Computed values

compound	space group	system	method	surface energy [J/m2]
strontium nickel germanide (SrNiGe2)	R-3m, rhombohedral	(11-20)-oriented surface, film 4.0 angstroms in thickness	MACE-MPA-0 (machine-learned potential)	0.75